Calculated properties

[r²SCAN] cubic CdS in F4̄3m, +0.8% axial strain in the [111] direction: ε(0) = 9 [measured: unstrained CdS (P63mc): static permittivity = 8.7 (300 K)]
[GGA-PBEsol] K₂AgSb in Cmcm, -0.75% axial strain in the [100] direction: ε(0) = 12
[r²SCAN] KNbO3 in Amm2, -1.6% biaxial strain in the (010) plane: ε(0) = 44 [measured: unstrained KNbO3 (Amm2): static permittivity = 700 (293 K, approximate value)]
[GGA-PBEsol] zinc-blende BP, under +3% shear between [001] and [110]: ε(0) = 9 [measured: unstrained BP (zincblende, F-43m): static permittivity = 11 (300 K)]
[GGA-PBEsol] La₂Ge₂S₃OCl₂ in Pm (remark: doubtful): ε(0) = 12
[GGA-PBEsol] Al3InP2AsSb in P1 (remark: doubtful): ε(0) = 13
[GGA-PBEsol] Ga₂Se₃ in I4₁md, -1.2% biaxial strain parallel to (001): ε(0) = 9
[GGA-PBEsol] K₄Na₃AgO₄ in I4̄2m: ε(0) = 19
[r2SCAN+D3(BJ)] CaGeO₃ perovskite in Pnma, +0.5% axial strain in the [001] direction: ε(0) = 18 [measured: CaGeO3 (perovskite, Pnma): static permittivity = 25 (approximate, decompressed high-pressure phase, infrared reflectivity)]
[GGA-PBEsol] AuGaSeS in C2: ε(0) = 10
[GGA-PBEsol] YInSe₂ in R3̄m (remark: doubtful): ε(0) = 28
[r²SCAN] TeO₂ in Fdd2, +1% biaxial strain parallel to (001): ε(0) = 19 [measured: unstrained TeO2 (P41212): static permittivity = 23.4 (single crystal, 298 K)]